DFT results

Q: What does SevenNet-l3i5+D3(BJ) (machine-learned potential) give for Y₂ZnHfO₆ (space group C2/m, No. 12)?
A: The volume per atom is 12.7 Å³/atom.

Task: estimate the hybrid DFT (HSE06) result for ZnTaNi2 (space group P4/mmm).
Answer: density of states within about 0.2 eV of the Fermi energy 0.428 states/eV per atom

Q: What does hybrid DFT (HSE06) give for ordered Cd₀.₄Hg₀.₄Zn₀.₂Se (space group I-4m2, No. 119) (under uniaxial strain of -2% in the [001] direction)?
A: The calculated direct gap Eg,dir is 0.823 eV, the energy relative to the unstrained structure is 0.920 meV per atom and the σ_uniaxial (tensile > 0) is -0.582 GPa.

Q: What does DFT (r2SCAN) give for ordered In₀.₅Ga₁.₅NAs (space group R3m, No. 160) (at a pressure of 8 GPa)?
A: The volume per atom is 16.6 Å³/atom.

Task: estimate the DFT (PBEsol) result for Ba₅V₅O₁₄ (space group P-3m1, No. 164) (+0.5% (0001) biaxial strain).
Answer: density of states within about 0.4 eV of the Fermi energy 0.395 states/eV per atom, near-EF spin polarization 51.06 % and largest single-site spin moment (m_max) 1.114 μ_B

Q: What does PET-OMat-S+D3(BJ) (machine-learned potential) give for C₁₈H₁₀F₃NO₆S₄ (space group P-1, No. 2) (at a pressure of 2 GPa)?
A: The wavenumber of the lowest-lying optical phonon at the Brillouin zone centre (negative if imaginary) is 39.97 cm^-1.

Q: What does DFT (r2SCAN) give for ZrTa₇ (space group P4/mmm, No. 123)?
A: The density is 15.14 g/cm^3, the mean nearest-neighbor separation is 2.873 angstrom, the lattice parameter a is 4.715 angstrom, the unit-cell edge length c is 6.697 angstrom and the average nearest-neighbor distance at the 8-coordinate Zr site is 2.930 angstrom.

Q: What does PET-OMat-S (machine-learned potential) give for ordered Cd₀.₂₅Mg₀.₅Zn₀.₂₅Te (space group Pmm2, No. 25)?
A: The GH is 14.30 GPa, the VRH Young's modulus is 37.84 GPa, the νH is 0.324, the polycrystalline longitudinal elastic wave velocity vl is 3.474 km/s, the transverse elastic wave velocity in the polycrystal is 1.774 km/s and the elastic-constant Debye temperature TD is 183.3 K.